{"formula": "HfO2/SiO2/Si0.75Ge0.25(001) (channel strained to Si)", "case": "added Cl atom (bonded to 1 Si at 2.06 Å; 1.4 Å into the amorphous SiO2 from the Si0.75Ge0.25/SiO2 interface at the channel's lower face) at a Si dangling bond (backed by two Ge and one O) with added Cl (charge 0; 0.5 Å into the amorphous SiO2 from the Si0.75Ge0.25/SiO2 interface at the channel's lower face) in a stack", "xc": "HSE06 ΔSCF", "remark": "atoms' shifts narrowly missed their lab check; one small model of the interface; the alloy is an ordered stand-in", "Cl 2p3/2 line position on the binding-energy scale (Si0.75Ge0.25 VBM at zero, calibrated to one measured line) [eV]": 199.02}
{"formula": "elementary step WF6* + H* → WF5* + HF* on W(110)", "xc": "harmonic transition-state theory on optB88-vdW//rev-vdW-DF2", "remark": "the same calculation in rev-vdW-DF2 missed its lab check on barriers; an adsorbed state has a lower form, perhaps behind a barrier; only an estimate, as no saddle converged; further bonds break past the saddle", "log10(kf/s⁻¹) at 200 °C, per site at unit coverages": 4.4, "log10(kf/s⁻¹) at 300 °C, per site at unit coverages": 5.9, "log10(kf/s⁻¹) at 400 °C, per site at unit coverages": 6.9}
{"formula": "one H sitting in an O vacancy of amorphous In-Nb oxide having In:Nb = 5:1", "xc": "HSE06 (relaxed in HSE06)", "remark": "a learned potential made the glass; not checked against measurements; leaves out levels buried in the valence band; some of its traps are shallow in r2SCAN, and may ionise in a larger cell", "σ of the occupied KS defect level over sites, charge -1 [eV]": 0.30}
{"formula": "cubic yttrium(III) oxide", "sg": "Ia-3", "case": "substitutional Bi on the Y site (BiY), at the Y site with 6 O neighbors (average distance 2.28 Å), spin moment 0 μB in the +2 charge state and 1 μB in the +1 charge state", "xc": "r²SCAN", "remark": "one charge is never the lowest (negative U); the host also self-traps holes; such barriers missed their lab check, and real ones can be far lower", "classical hole capture barrier at charge +1 from the configuration coordinate diagram [eV]": 0.00, "non-radiative hole-capture barrier by Marcus theory, starting from charge state +1 [eV]": 0.00}
{"formula": "SiO2/4H-SiC structure with polar interfaces", "case": "O atom (bonded to 2 Si at 1.65 to 1.69 Å with an angle of 144°; 1.1 Å from the defect's centre; 0.4 Å into the 4H-SiC from the interface at the Si face (0001) of 4H-SiC) at a C vacancy (charge 0; 1.3 Å into the 4H-SiC from the interface at the Si face (0001) of 4H-SiC) in a stack", "xc": "HSE06", "remark": "one small model of the interface; atoms move off their sites", "ground-state IAO charge of O [e]": -0.88}
{"formula": "reaction Ir(C2H4)2(Cp)* → Ir(cyclo[CCHCHCHCH])(C2H4)2* + H* on Ir(211) precovered with 7.7 O per nm²", "case": "slab area 1.82 × 10⁻¹⁴ cm² per cell", "xc": "harmonic transition-state theory on r2SCAN+rVV10//rev-vdW-DF2", "remark": "the same calculation in rev-vdW-DF2 missed its lab check on clean surfaces' barriers; may be too fast, as any rise to the separated fragments isn't counted", "log₁₀ of the forward rate constant kf (s⁻¹) at 200 °C": 6.0, "log₁₀ of the forward rate constant kf (s⁻¹) at 300 °C": 7.1, "log₁₀ of the forward rate constant kf (s⁻¹) at 400 °C": 7.9}
{"formula": "the transition state for diffusion of O into the Cu(100) surface", "case": "the most weakly bound atom of an adsorbed layer of 5.1 O atoms/nm² (3 per cell), with the others left on the surface, between its most stable site on the surface and that up to 2.15 Å deep", "xc": "rev-vdW-DF2", "lower transverse-mode frequency of oxygen in the rigid-lattice approximation [cm^-1]": 301, "O vibrational frequency (higher of two transverse modes, frozen lattice) [cm^-1]": 422}
{"formula": "gallium(III) phosphide", "case": "substitutional Au on the Ga site (AuGa), -1 charge state, S = 1/2, symmetry close to Cs", "xc": "HSE06", "net unpaired spin on all gold atoms combined [electrons]": 0.23, "net unpaired spin on all gallium atoms combined [electrons]": 0.10, "net unpaired spin on all phosphorus atoms combined [electrons]": 0.67}
{"formula": "gas-phase protolysis SiH(N(CH3)2)3 + HI → SiI(N(CH3)2)3 + H2", "xc": "ωB97X-D3(BJ)", "r(Si–I) for the bond formed in the first product [angstrom]": 2.49, "first-product Mayer bond order for the newly created Si–I bond": 1.04, "Hirshfeld charge of Si in the first product [e]": 0.42, "new H-H bond length (product 2) [angstrom]": 0.76, "H–H Mayer bond order (newly formed bond, second product)": 1.00}
{"formula": "tetragonal tantalum monophosphide", "sg": "I4_1md", "case": "mode I cleavage on (001), NbAs-type, cleaved between atomic layers 1.90 Å apart to give Ta- and P-terminated surfaces", "xc": "r2SCAN+rVV10 on r2SCAN geometries", "remark": "not checked against measurements; r2SCAN probably overstates the clean faces' magnetism; the clean faces are a reconstruction, which may need heat to form", "relaxed cleavage energy (sum over both faces, 1×1 cell) [J/m^2]": 4.10}
{"formula": "initially bare α-MoO3(010), after replacing 0.8 O per nm² by S", "case": "1.29 nm² cell", "xc": "r2SCAN+rVV10", "remark": "the slab may be too thin", "mean Bader charge of added S bonded to 1 Mo [e]": -0.36, "mean S-Mo bond distance for added S coordinated to 1 Mo [angstrom]": 2.099}
{"formula": "In-Ga-Zn oxide (amorphous, 1:1:2 metal atomic ratio)", "case": "O atom (neighbours Zn at 1.88 Å (which has 3 O), Zn at 1.99 Å (4 O), In at 2.25 Å (6 O), In at 2.53 Å (5 O); 2.4 Å from the defect) at an O vacancy (charge +2; the missing O was bonded to 1 Ga and 3 Zn; nearest metals Zn at 2.1 Å, Zn at 2.3 Å, Ga at 2.9 Å, Zn at 2.9 Å and Zn at 3.4 Å), broadening width 1 eV, energies corrected to reproduce the experimental peak in ZnO", "xc": "r2SCAN with a full core hole", "remark": "such values missed their lab check; a learned potential made the glass", "O K-edge onset energy (σ = 0.25 Mb) [eV]": 531.72, "centre of gravity of the oxygen K-edge X-ray absorption spectrum over 528–548 eV [eV]": 538.11, "photon energy of the 1st of 3 absorption maxima at the oxygen K edge [eV]": 533.2, "energy position of oxygen K-edge XANES peak 2 of 3 [eV]": 537.4, "O K-edge absorption peak energy (3rd of 3 peaks) [eV]": 542.2}
{"formula": "OH-terminated α-cristobalite SiO2(101) with 4.9 OH nm⁻² as single silanols", "case": "reaction Zr-O-H* + Ti(OMe)4 → Zr-O-Ti(OMe)3* + MeOH (next cycle's ligand exchange; following O-H* + ZrCl4 → O-ZrCl3* + HCl and then O-ZrCl3* + H2O → O-ZrCl2(OH)* + HCl and then O-ZrCl2(OH)* + H2O → O-ZrCl(OH)2* + HCl and then O-ZrCl(OH)2* + H2O → O-Zr(OH)3* + HCl; the grafted Zr is bonded to one O and one OH of the surface), simulation box cross-sectional area: 1.63 nm2", "xc": "r2SCAN+rVV10", "zero-point energy correction to the activation barrier from the adsorbed state [eV]": -0.12, "ZPE contribution to the barrier height measured from the separated reactants [eV]": -0.06, "ZPE correction to the pre-reaction adsorption energy [eV]": 0.06, "zero-point contribution to the reaction energy, with reactants and products each at infinite separation [eV]": 0.00}
{"formula": "Al vacancy in the near-interface region of SiO2 on polar-face Al0.25Ga0.75N", "case": "Al0.25Ga0.75N side of interface 1 (metal face (0001), against SiO2), 5.8 Å deep, coordinated by 4 N", "xc": "TASK", "remark": "one site in one model; the defect moves or rebonds away from this site; not converged with the cell's size; an unsure charge correction; a broken-symmetry spin state; the same calculation in HSE06 missed its lab check", "U_eff (q = +2) [eV]": -0.44}
{"formula": "Sr- and W-codoped o-Hf0.5Zr0.5O2 (Pca2₁), Sr at 6.25% and W at 6.25% of the cation sublattice", "case": "0 GPa, Hf14Zr14Sr2W2O64 quasirandom supercell, single configuration", "xc": "r²SCAN", "remark": "not checked against measurements", "a lattice parameter [angstrom]": 5.288, "b-axis lattice constant [angstrom]": 5.084, "c-axis length [angstrom]": 5.110}
{"formula": "bare monoclinic ZrO2(-111)", "case": "C atom (in C3H9Si; bonded to 3 H and Si; one of 3 alike) of reacted SiMe3(OMe) (split into C3H9Si (on O) and CH3O (on Zr)), coverage 0.75 per nm²", "xc": "HSE06 ΔSCF on r2SCAN+rVV10 geometries", "remark": "not checked against measurements; other products may be lower", "ΔBE(C 1s) referenced to C with 3 H neighbors and one Si neighbor in gaseous SiMe3(OMe) [eV]": -0.22}
{"formula": "θ-Al2O3", "sg": "C2/m", "case": "interstitial Pd, in the lowest form on its migration path", "xc": "r²SCAN", "remark": "not checked against measurements", "lowest principal value of the force dipole tensor at defect charge q = 0 (positive when it dilates the crystal) [eV]": 14.7, "P2 (q = 0), elastic dipole tensor eigenvalue with P1 ≤ P2 ≤ P3 (positive for expansion) [eV]": 25.6, "P1 in the 0 charge state (elastic dipole principal values ordered P1 ≥ P2 ≥ P3, positive for dilatation of the crystal) [eV]": 26.7}
{"formula": "V_O defect in the vicinity of the interface between Al2O3 and the In-terminated (001) surface of InAs", "case": "1.8 Å into the amorphous Al2O3 from interface 2, the lower cation-terminated (001) face of InAs against Al2O3, at a site bonded to 3 Al, Fermi level at the VBM of InAs, against O2 molecules", "xc": "HISS", "remark": "one site in one model; not checked against measurements", "formation energy for a defect charge of 0 [eV]": 6.53}
{"formula": "Hf0.5Zr0.5O2, tetragonal, S.G. P42/nmc, cation sites 6.25% Ge and 6.25% Ti", "case": "0 GPa, Hf14Zr14Ge2Ti2O64 quasirandom supercell, single configuration", "xc": "r2SCAN+rVV10", "remark": "this method missed its lab check", "energy relative to the polar o-phase (Pca2_1) [meV per formula unit]": -1.2}
{"formula": "Co_i in amorphous Ta2O5", "case": "charge state q = 0, lowest-energy site per supercell, averaged over supercells", "xc": "HSE06 on r2SCAN geometries", "remark": "not checked against measurements; a learned potential made the glass; charge or spin leaves the guest in some cells; an electronic state is unsure", "solution energy relative to a free cobalt atom [eV]": -1.72}
{"formula": "gaseous In(MeCp)Me", "case": "name: methyl(methylcyclopentadienyl)indium", "xc": "G0W0@ωB97X-D3(BJ)//ωB97X-D3(BJ)", "remark": "not checked against measurements", "IE of occupied level 7, numbered from the top with degenerate levels merged [eV]": 12.2, "IE of occupied level 8, numbered from the top with degenerate levels merged [eV]": 12.5, "IE of occupied level 9, numbered from the top with degenerate levels merged [eV]": 13.2, "IE of occupied level 10, numbered from the top with degenerate levels merged [eV]": 13.6, "IE of occupied level 11, numbered from the top with degenerate levels merged [eV]": 13.9, "IE of occupied level 12, numbered from the top with degenerate levels merged [eV]": 14.4}
{"formula": "hexagonal Ta2AlC", "sg": "P6_3/mmc", "case": "vacancy-assisted Cd migration, on the Al sublattice, in a pair with one Al vacancy", "xc": "r²SCAN", "remark": "not checked against measurements; activation energies built on it missed their lab check", "migration barrier within the (001) plane [eV]": 0.69, "peak energy of the highest impurity–vacancy exchange step, measured from the most strongly bound impurity–vacancy pair [eV]": 0.55}
{"formula": "single Co adatom on C-covered Rh(111) (θ_C = 0.25 ML)", "xc": "r2SCAN+rVV10", "remark": "not checked against measurements; the search for paths was incomplete; the slab's magnetism may be an artefact; the added element's arrangement is assumed", "adatom migration barrier for hopping in the most favourable direction [eV]": 1.184}
{"formula": "tetragonal hafnium orthosilicate", "sg": "I4_1/amd", "case": "defect pair of substitutional Al on the Si site and an O-site vacancy (AlSi–VO), charge +1, Cs symmetry, local vibrational mode: the highest of 2, in a phonon gap", "xc": "r²SCAN", "remark": "its lab check passed, but had no case like this", "ν_harm [cm^-1]": 851}